monoclinic LuCuSnS₃ (space group No. 11) was studied in SevenNet-l3i5 (machine-learned potential), where its lowest q = 0 optical phonon frequency ν_opt (minus sign if imaginary) equals 35.77 1/cm.